DFT results

K₃SmNb₂O₈ (space group P-3m1)
functional: DFT-r2SCAN
Nb–O nearest-neighbor distance: 1.79 Å
Sm–O nearest-neighbor distance: 2.32 Å
K–O nearest-neighbor distance: 2.48 Å

HfZrMnRh (space group P4mm)
functional: DFT-r2SCAN
Hf–Mn nearest-neighbor distance: 2.73 Å
Zr–Mn nearest-neighbor distance: 2.74 Å
Hf–Rh nearest-neighbor distance: 2.81 Å